Calculated properties

## a-InGaZnO₄ (low density, 5.53 g/cc), Ga atom (bonded to 4 O; 3.58 Å from the defect) at interstitial H (charge -1; as H on metal; nearest metals Zn at 1.7 Å, In at 1.9 Å, Zn at 2.9 Å, In at 2.9 Å and In at 3.4 Å)
r2SCAN meta-GGA results
remark: such values missed their lab check; a learned potential made the glass; usually not the lowest form at this charge
nuclear quadrupole coupling constant C_Q of ⁷¹Ga: 5.0 MHz
asymmetry parameter of the nuclear quadrupole interaction: 0.88